At the N12 level, Y₂ZnGeN₄ (I4̄2m) shows a hole effective mass (harmonic mean over directions) of 1.666 m_0, a G_Hill of 35.12 GPa, a Hill Young's modulus E_H of 96.41 GPa, a stiffness matrix element C11 of 160.9 GPa and a stiffness matrix element C12 of 107.7 GPa.

At the HSE06+D3(BJ) level, C₁₀H₁₄N₄O₃ (P1̄) (remark: doubtful) shows a hole effective mass (harmonic mean over directions) of 6.312 m_0.

According to rev-vdW-DF2, GaInSSe (P6₃mc) has a hole effective mass (harmonic mean over directions) of 0.259 m_0.

According to rev-vdW-DF2, CdSnSeTe (P63mc) has a hole effective mass (harmonic mean over directions) of 0.292 m_0.

According to LDA, GaBr2 (C2/m) has a hole effective mass (harmonic mean over directions) of 0.796 m_0.

According to HSE12s, C7H3F2As (P21/m) (at 4 GPa) (remark: doubtful) has a hole effective mass (harmonic mean over directions) of 1.833 m_0.

At the r2SCAN level, Ga2Al2NP3 (Cm) (+2% biaxial strain in the (100) plane, other dimensions held) shows a hole effective mass (harmonic mean over directions) of 0.281 m_0, a strain energy per atom of 11.10 meV/atom and an average in-plane stress (σ_xx + σ_yy)/2 (tensile > 0) of 4.857 GPa.

According to SCAN, PbZrMg₂O₆ (R3) (remark: doubtful) has a hole effective mass (harmonic mean over directions) of 2.076 m_0.

At the rev-vdW-DF2 level, SnO (Pmn2₁) shows a hole effective mass (harmonic mean over directions) of 0.889 m_0.

At the r2SCAN+D3(BJ) level, C₁₆H₂₈CuN₂O₂ (C2/c) (under biaxial strain of -2.25% in the (100) plane) (remark: doubtful) shows a hole effective mass (harmonic mean over directions) of 6.054 m_0.

According to r2SCAN, RbCs₃OCl₂ (Immm) (remark: doubtful) has a hole effective mass (harmonic mean over directions) of 0.964 m_0.

At the r2SCAN+D3(BJ) level, Sc₂SSe₂ (R3m) shows a hole effective mass (harmonic mean over directions) of 0.857 m_0, a G_Hill of 23.86 GPa, a Hill Young's modulus E_H of 59.48 GPa, a stiffness matrix element C11 of 114.2 GPa and a stiffness matrix element C12 of 29.45 GPa.

At the PBEsol level, BiAgF₄ (Pmn2₁) (remark: doubtful) shows a hole effective mass (harmonic mean over directions) of 5.351 m_0.

According to HSE06, CoCuK₂H₆ (P3̄m1) (remark: doubtful) has a hole effective mass (harmonic mean over directions) of 1.542 m_0.

At the SOGGA level, RaLi₂GeSe₄ (I4̄2m) (-1.6% [100] uniaxial strain) shows a hole effective mass (harmonic mean over directions) of 0.735 m_0, a strain energy per atom of 0.937 meV/atom and an applied uniaxial stress (σ > 0 for tension) of -0.709 GPa.

At the TASK level, NiLuLiSi (F4̄3m) shows a hole effective mass (harmonic mean over directions) of 0.286 m_0.

At the GLLB-SC level, alpha-B₂O₃ (remark: doubtful) shows a hole effective mass (harmonic mean over directions) of 4.440 m_0.

According to HSE06+D3, C₉H₁₁ClN₂O (P1̄) (at 2 GPa) (remark: doubtful) has a hole effective mass (harmonic mean over directions) of 1.587 m_0.

According to PBEsol, ZnSnMg₂O₄ (P2/m) (at 4 GPa) (remark: doubtful) has a hole effective mass (harmonic mean over directions) of 1.048 m_0.

According to r2SCAN, AlTlAgNaS₄ (I4̄) has a hole effective mass (harmonic mean over directions) of 1.306 m_0.

According to rVV10, C10H4F3NO2S (P21/c) (at 6 GPa) (remark: doubtful) has a hole effective mass (harmonic mean over directions) of 4.388 m_0.

According to PBEsol, Al₄CdSb₄Se (R3m) has a hole effective mass (harmonic mean over directions) of 0.187 m_0.

At the rev-vdW-DF2 level, SbNSe (P21/c) (+2% biaxial strain in the (001) plane) shows a hole effective mass (harmonic mean over directions) of 0.309 m_0, a strain energy per atom of 0.440 meV/atom and an average in-plane stress (σ_xx + σ_yy)/2 (tensile > 0) of 0.163 GPa.

At the HISS level, MnLaSbO₆ (P312) (at 6 GPa) (remark: doubtful) shows a hole effective mass (harmonic mean over directions) of 4.153 m_0.

At the r2SCAN level, HgCuAgSiS₄ (I4̄) shows a hole effective mass (harmonic mean over directions) of 0.438 m_0.

At the HSE06+D3 level, C₁₀H₁₄O₄Pt (P1̄) (under biaxial strain of -0.8% in the (001) plane) (remark: doubtful) shows a hole effective mass (harmonic mean over directions) of 2.085 m_0.

At the SCAN level, As₃N₅ (C2/c) (at 20 GPa) shows a hole effective mass (harmonic mean over directions) of 0.939 m_0.

According to r2SCAN+D3(BJ)+SOC, HgCu₂SiSeS₂Te (Cm) (+2% [001] uniaxial strain) (remark: doubtful) has a hole effective mass (harmonic mean over directions) of 0.806 m_0.

According to HLE16, Zn₂GeSn₃O₆ (Cm) has a hole effective mass (harmonic mean over directions) of 1.892 m_0.

According to GLLB-SC, orthorhombic TiBaO₃ (remark: doubtful) has a hole effective mass (harmonic mean over directions) of 1.786 m_0.

At the PBEsol level, BaLiBi (P63/mmc) shows a hole effective mass (harmonic mean over directions) of 0.107 m_0.

According to r2SCAN, C₁₀H₈Cl₂CuI₂N₂ (P1̄) (+1.5% [100] uniaxial strain) has a hole effective mass (harmonic mean over directions) of 1.982 m_0 and a highest spin magnetic moment among all atomic sites of 0.595 Bohr magnetons.